GeSe(100)/La₂SiO₅(100) heterointerface by r2SCAN+rVV10 with HSE06 band edges => valence band offset of GeSe with respect to La₂SiO₅ 2.76 eV, conduction band offset of GeSe with respect to La₂SiO₅ -2.15 eV
Sc₂O₂S(0001)/BaPdS₂(110) heterointerface by r2SCAN+rVV10 with HSE06 band edges => valence band offset of Sc₂O₂S with respect to BaPdS₂ -1.04 eV, conduction band offset of Sc₂O₂S with respect to BaPdS₂ 1.00 eV
SiGe(110)/InGaP₂(100) [zincblende (110)] heterointerface by HSE06 (remark: not checked against measurements) => valence band offset of SiGe with respect to InGaP₂ 0.59 eV, conduction band offset of SiGe with respect to InGaP₂ -0.18 eV
PtS₂(0001)/LaOBr(001) heterointerface by r2SCAN+rVV10 with HSE06 band edges => valence band offset of PtS₂ with respect to LaOBr 1.85 eV, conduction band offset of PtS₂ with respect to LaOBr -1.97 eV
Sr₄P₂O(001)/AlGa₃N₄(010) [wurtzite (11-20)] heterointerface by r2SCAN+rVV10 with HSE06 band edges => valence band offset of Sr₄P₂O with respect to AlGa₃N₄ 1.65 eV, conduction band offset of Sr₄P₂O with respect to AlGa₃N₄ -0.17 eV
BP(100)/GeS(100) heterointerface by r2SCAN+rVV10 with HSE06 band edges => valence band offset of BP with respect to GeS 0.19 eV, conduction band offset of BP with respect to GeS 0.45 eV
AlAs(110)/BiFeO₃(112̄0) heterointerface by r2SCAN+rVV10 with HSE06 band edges => valence band offset of AlAs with respect to BiFeO₃ 1.90 eV, conduction band offset of AlAs with respect to BiFeO₃ 0.50 eV
R-3m Sr3P2O8(0001) on Fm-3m RbCl(100) by r2SCAN+rVV10 with HSE06 band edges => valence band offset of Sr₃P₂O₈ with respect to RbCl 0.87 eV, conduction band offset of Sr₃P₂O₈ with respect to RbCl 2.11 eV
BeTe(110)/GaAs(110) heterointerface by r2SCAN+rVV10 => valence band offset of BeTe with respect to GaAs -0.19 eV
I41/a NbO2(100) on P63/mmc MoTe2(0001) by r2SCAN+rVV10 with HSE06 band edges => valence band offset of NbO₂ with respect to MoTe₂ -0.17 eV, conduction band offset of NbO₂ with respect to MoTe₂ 0.14 eV
I-4 ZnAl2Se4(001) on R-3m NaTmS2(10-14) by r2SCAN+rVV10 with HSE06 band edges (remark: 4f levels left out) => valence band offset of ZnAl₂Se₄ with respect to NaTmS₂ 0.88 eV, conduction band offset of ZnAl₂Se₄ with respect to NaTmS₂ 0.94 eV
Ba₂OTe(001)/In₂O₃(100) heterointerface by r2SCAN+rVV10 with HSE06 band edges => valence band offset of Ba₂OTe with respect to In₂O₃ 1.82 eV, conduction band offset of Ba₂OTe with respect to In₂O₃ 1.63 eV
monoclinic ZrO₂(110)/tetragonal GeO₂(100) heterointerface by r2SCAN+rVV10 with HSE06 band edges => valence band offset of ZrO₂ with respect to GeO₂ 0.78 eV, conduction band offset of ZrO₂ with respect to GeO₂ 2.23 eV
Ga₂AsP(100) [zincblende (110)]/SrAu₂O₄(110) heterointerface by r2SCAN+rVV10 with HSE06 band edges => valence band offset of Ga₂AsP with respect to SrAu₂O₄ 1.72 eV, conduction band offset of Ga₂AsP with respect to SrAu₂O₄ 0.35 eV
Si₃Ge(210) [diamond structure (310)]/AgGaSe₂(110) heterointerface by r2SCAN+rVV10 with HSE06 band edges => valence band offset of Si₃Ge with respect to AgGaSe₂ 0.82 eV, conduction band offset of Si₃Ge with respect to AgGaSe₂ 0.25 eV
RbLaS₂(101̄1)/Bi₂O₂Se(103) heterointerface by r2SCAN+rVV10 with HSE06 band edges => valence band offset of RbLaS₂ with respect to Bi₂O₂Se -0.63 eV
Ca₃V₂O₈(112̄)/CaBr₂(010) heterointerface by r2SCAN+rVV10 with HSE06 band edges => valence band offset of Ca₃V₂O₈ with respect to CaBr₂ -1.35 eV, conduction band offset of Ca₃V₂O₈ with respect to CaBr₂ -2.24 eV
SrGeO₃(111̄)/Bi₂O₂Te(112) heterointerface by r2SCAN+rVV10 with HSE06 band edges => valence band offset of SrGeO₃ with respect to Bi₂O₂Te -3.51 eV
CaCl₂(010)/CuGaS₂(110) heterointerface by r2SCAN+rVV10 with HSE06 band edges => valence band offset of CaCl₂ with respect to CuGaS₂ -2.96 eV, conduction band offset of CaCl₂ with respect to CuGaS₂ 1.90 eV
InP(100)/BeO(101̄0) heterointerface by r2SCAN+rVV10 with HSE06 band edges => valence band offset of InP with respect to BeO 3.34 eV, conduction band offset of InP with respect to BeO -4.87 eV
NbO₂(101)/Si(111) heterointerface by r2SCAN+rVV10 with HSE06 band edges => valence band offset of NbO₂ with respect to Si -0.57 eV, conduction band offset of NbO₂ with respect to Si -0.17 eV
BeS(110)/Ca₂SnO₄(101) heterointerface by r2SCAN+rVV10 with HSE06 band edges => valence band offset of BeS with respect to Ca₂SnO₄ 1.42 eV, conduction band offset of BeS with respect to Ca₂SnO₄ 1.02 eV
YF₃(010)/SrS(100) heterointerface by r2SCAN+rVV10 with HSE06 band edges => valence band offset of YF₃ with respect to SrS -5.59 eV, conduction band offset of YF₃ with respect to SrS 1.30 eV
rhombohedral Ga₂O₃(011̄2)/InTaO₄(010) heterointerface by r2SCAN+rVV10 with HSE06 band edges => valence band offset of Ga₂O₃ with respect to InTaO₄ 0.78 eV, conduction band offset of Ga₂O₃ with respect to InTaO₄ 0.06 eV
GeSe(100)/BeO(101̄0) heterointerface by r2SCAN+rVV10 with HSE06 band edges => valence band offset of GeSe with respect to BeO 3.37 eV, conduction band offset of GeSe with respect to BeO -4.89 eV
CuGaSe₂(110)/CuCl(110) heterointerface by HSE06 (remark: this method missed its lab check) => valence band offset of CuGaSe₂ with respect to CuCl 0.35 eV, conduction band offset of CuGaSe₂ with respect to CuCl -0.63 eV
F-43m CdS(100) on F-43m InP(100), fit 2 by HSE06 => valence band offset of CdS with respect to InP -0.63 eV [experiment: the interface of InP with CdS: valence band offset = 0.77 eV (InP's edge is the higher, (110) face, crystalline CdS on InP(110), photoemission)]
ZnGeAs₂(100)/Ga₂AsP(001) [zincblende (100)] heterointerface, coincidence cell 3 by HSE06 (remark: not checked against measurements) => valence band offset of ZnGeAs₂ with respect to Ga₂AsP 0.28 eV, conduction band offset of ZnGeAs₂ with respect to Ga₂AsP -0.44 eV
P21/m ZrS3(001) on P-1 CaGe2O5(10-1) by r2SCAN+rVV10 with HSE06 band edges => valence band offset of ZrS₃ with respect to CaGe₂O₅ -0.01 eV, conduction band offset of ZrS₃ with respect to CaGe₂O₅ -2.71 eV
AlAs(110)/CdSnP₂(110) heterointerface by r2SCAN+rVV10 with dielectric-dependent hybrid r2SCAN band edges (remark: not checked against measurements) => valence band offset of AlAs with respect to CdSnP₂ -0.36 eV, conduction band offset of AlAs with respect to CdSnP₂ 0.59 eV
I4/mmm Dy2O2Te(101) on R-3m AgInO2(11-20) by r2SCAN+rVV10 with HSE06 band edges (remark: 4f levels left out) => valence band offset of Dy₂O₂Te with respect to AgInO₂ 1.18 eV, conduction band offset of Dy₂O₂Te with respect to AgInO₂ 1.23 eV
cubic SrZrO₃(110)/SnSe(100) (Pnma) heterointerface by r2SCAN+rVV10 with HSE06 band edges => valence band offset of SrZrO₃ with respect to SnSe -2.76 eV, conduction band offset of SrZrO₃ with respect to SnSe 1.11 eV